First-principles data

[vdW-DF-C09] Bi3Sb3Se4S2Te3 in P1, triclinic (remark: doubtful: it includes the strain energy of another functional's geometry): E_mix (ref. Bi6Se4S2Te3 and Sb6Se4S2Te3, both P-1) = -7.515 meV per atom